Simulation summary

DFT (r2SCAN) gives HfZrSeS5 (space group Pm) a calculated density of 4.78 g cm⁻³, an energy relative to competing phases of 18 meV/atom and a cohesive energy of 5.04 eV per atom.
DFT (r2SCAN) gives rocksalt MgS a calculated density of 2.66 g cm⁻³, an energy relative to competing phases of -842 meV/atom and a cohesive energy of 4.01 eV per atom. Experiment gives MgS (Fm-3m) a density of 2.68 g/cm³ (cubic, theoretical density) and a cohesive energy of 185 kcal/mol (298 K).